{"compound": "Ga2Al2BiAs3", "space_group": "Fmm2, #42", "method": "GGA-PBE", "hole mass (harmonic mean over directions) [m_e]": 0.070}